GaN(0001) surface with 3/4 ML NH2 and 1/4 ML NH3 atop Ga, after substitution of Cl for 8.6 NH2 per nm², removal of one surface atom as GaCl3(g), 1.05 nm² surface cell
functional: HSE06//r2SCAN+rVV10
remark: not checked against measurements; an upper bound; the polar slab has an unscreened field
removal energy at the easiest site found, with any ligands taken from the surface: 3.58 eV

rearranged form of bare C54-TiSi2(001), after adsorbing 15.3 Br per nm², removal of one surface atom as Ti(g), 1.57 nm² cell
functional: r2SCAN+rVV10
remark: not checked against measurements; a lower structure may exist; a rebuilt layer, which a real surface needn't reach; an upper bound; r2SCAN+rVV10's magnetism here may be an artefact
removal energy at the easiest site found, with any ligands taken from the surface: 6.94 eV

4H-SiC(11-20), clean before adsorbing 18.6 Cl nm⁻², removal of one surface atom as SiCl3(g), 1.07 nm² surface cell
functional: HSE06//r2SCAN+rVV10
remark: not checked against measurements; a rebuilt layer, which a real surface needn't reach; an upper bound
removal energy at the easiest site found, with any ligands taken from the surface: -0.13 eV

initially bare Rh(111), after adsorbing 8.0 F per nm², removal of one surface atom as RhF3(g), 0.75 nm² cell
functional: RPBE//r2SCAN+rVV10
remark: not checked against measurements; an upper bound; r2SCAN+rVV10's magnetism here may be an artefact
removal energy at the easiest site found, with any ligands taken from the surface: 2.87 eV

initially bare InP(110), after adsorbing 12.2 O per nm², removal of one surface atom as PO(g), 1.47 nm² cell
functional: rev-vdW-DF2//r2SCAN+rVV10
remark: not checked against measurements; a rebuilt layer, which a real surface needn't reach; an upper bound
removal energy at the easiest site found, with any ligands taken from the surface: 6.04 eV

diamond(111), with one H on each top C atom, after replacing 9.1 H per nm² by F, removal of one surface atom as CF4(g), 0.88 nm² surface cell
functional: RPBE//r2SCAN+rVV10
remark: not checked against measurements; an upper bound
removal energy at the easiest site found, with any ligands taken from the surface: 6.95 eV

initially clean Au(100) after adsorption of 3.0 F atoms per nm², removal of one surface atom as AuF(g), 1.34 nm² surface cell
functional: rev-vdW-DF2//r2SCAN+rVV10
remark: not checked against measurements; an upper bound
removal energy at the easiest site found, with any ligands taken from the surface: 3.49 eV

initially bare Si-Co-Si-trilayer-terminated CoSi2(111) after adsorption of 8.2 Br per nm², removal of one surface atom as CoBr3(g), 1.10 nm² surface cell
functional: r2SCAN+rVV10
remark: not checked against measurements; an upper bound
removal energy at the easiest site found, with any ligands taken from the surface: 6.59 eV

Ge(100)-(2×1):H (one H per dimer atom) with 3.1 O per nm² adsorbed, removal of one surface atom as Ge(g), 1.28 nm² surface cell
functional: r2SCAN+rVV10
remark: not checked against measurements; a rebuilt layer, which a real surface needn't reach; an upper bound
removal energy at the easiest site found, with any ligands taken from the surface: 4.68 eV

rearranged OH-terminated amorphous Al2O3 after adsorption of 3.6 HF/nm², removal of one surface atom as AlF3(g), 1.11 nm² surface cell
functional: rev-vdW-DF2//r2SCAN+rVV10
remark: not checked against measurements; a rebuilt layer, which a real surface needn't reach; an upper bound; one patch of a glass that a learned potential made
removal energy at the easiest site found, with any ligands taken from the surface: 3.86 eV

Ir(111), with a quarter layer of O in fcc hollows (2×2), after adsorbing 7.9 F per nm², removal of one surface atom as IrF4(g), 1.02 nm² cell
functional: RPBE//r2SCAN+rVV10
remark: not checked against measurements; a rebuilt layer, which a real surface needn't reach; an upper bound
removal energy at the easiest site found, with any ligands taken from the surface: 2.64 eV

mixed Br/F-terminated Si(100)-(2×1), made from the one-Br-per-dimer-atom surface by replacing 1.7 Br per nm² with F, removal of one surface atom as SiF2(g), 1.18 nm² surface cell
functional: HSE06//r2SCAN+rVV10
remark: not checked against measurements; an upper bound
removal energy at the easiest site found, with any ligands taken from the surface: 4.63 eV

initially adsorbate-free p(2×2) buckled-dimer Si0.5Ge0.5(100), bearing 6.5 adsorbed O atoms per nm², removal of one surface atom as GeO(g), 1.23 nm² surface cell
functional: RPBE//r2SCAN+rVV10
remark: not checked against measurements; a rebuilt layer, which a real surface needn't reach; an upper bound; one random arrangement of the alloy
removal energy at the easiest site found, with any ligands taken from the surface: 3.08 eV

initially clean Nb(110) after adsorption of 4.3 H atoms per nm², removal of one surface atom as Nb(g), 0.92 nm² surface cell
functional: r2SCAN+rVV10
remark: not checked against measurements; an upper bound
removal energy at the easiest site found, with any ligands taken from the surface: 8.10 eV

rearranged, initially bare monoclinic ZrO2(001) surface in which 8.4 O atoms per nm² have each been replaced by 2 F, removal of one surface atom as ZrF4(g), 1.07 nm² surface cell
functional: rev-vdW-DF2//r2SCAN+rVV10
remark: not checked against measurements; a rebuilt layer, which a real surface needn't reach; an upper bound
removal energy at the easiest site found, with any ligands taken from the surface: 2.71 eV

TiO2-terminated tetragonal SrTiO3 (001), bare before modification, with 5.0 O/nm² substituted by 2 Br each, removal of one surface atom as SrBr2(g), 1.21 nm² surface cell
functional: HSE06//r2SCAN+rVV10
remark: not checked against measurements; a rebuilt layer, which a real surface needn't reach; an upper bound
removal energy at the easiest site found, with any ligands taken from the surface: 1.54 eV

hydroxylated (001) surface of anatase TiO2, carrying 4.7 terminal OH per nm², with 4.7 HF per nm² adsorbed, removal of one surface atom as TiF4(g), 1.28 nm² surface cell
functional: rev-vdW-DF2//r2SCAN+rVV10
remark: not checked against measurements; a rebuilt layer, which a real surface needn't reach; an upper bound
removal energy at the easiest site found, with any ligands taken from the surface: 3.43 eV

amorphous Si2N2O with NH2 (1.7 nm⁻²), OH (3.4 nm⁻²) and NH (3.4 nm⁻²), after adsorption of HCl at 6.8 nm⁻², removal of one surface atom as H2O(g), 1.18 nm² surface cell
functional: r2SCAN+rVV10
remark: not checked against measurements; a rebuilt layer, which a real surface needn't reach; an upper bound; one patch of a glass that a learned potential made; the starting surface has a lower form
removal energy at the easiest site found, with any ligands taken from the surface: 1.63 eV

initially clean Ru(10-10) after adsorption of 4.4 Br atoms per nm², removal of one surface atom as RuBr4(g), 0.92 nm² surface cell
functional: RPBE//r2SCAN+rVV10
remark: not checked against measurements; an upper bound; r2SCAN+rVV10's magnetism here may be an artefact
removal energy at the easiest site found, with any ligands taken from the surface: 8.55 eV

WZ-ZnO(10-10) (clean surface + 11.9 H_ads per nm²), removal of one surface atom as H2O(g), 1.34 nm² surface cell
functional: rev-vdW-DF2//r2SCAN+rVV10
remark: not checked against measurements; a rebuilt layer, which a real surface needn't reach; an upper bound
removal energy at the easiest site found, with any ligands taken from the surface: 1.72 eV

low-quartz SiO2(0001), initially bare with surface Si-O-Si linkages, after 2.8 O per square nanometer are each substituted with 2 F, removal of one surface atom as SiF4(g), 1.44 nm² surface cell
functional: HSE06//r2SCAN+rVV10
remark: not checked against measurements; an upper bound
removal energy at the easiest site found, with any ligands taken from the surface: 6.51 eV

O-covered ZrN(100) at a coverage of 1.2 O atoms/nm², starting from the clean surface, removal of one surface atom as ZrO(g), 0.84 nm² surface cell
functional: rev-vdW-DF2//r2SCAN+rVV10
remark: not checked against measurements; a rebuilt layer, which a real surface needn't reach; an upper bound
removal energy at the easiest site found, with any ligands taken from the surface: 7.28 eV